| crystal | case | functional | remark | nuclear quadrupole coupling constant C_Q of ¹⁷O [MHz] |
|---|---|---|---|---|
| low-density amorphous InGaZnO₄ (4.75 g/cm³) | O atom (bonded to 2 Ga and 1 Zn; 3.98 Å from the defect) at an O vacancy (charge 0; the missing O was bonded to 2 In, 1 Ga and 1 Zn; nearest metals Ga at 2.0 Å, Zn at 2.5 Å, In at 2.6 Å, In at 2.9 Å and Zn at 3.3 Å) | LAK on r²SCAN geometries | such values missed their lab check; a learned potential made the glass | 4.88 |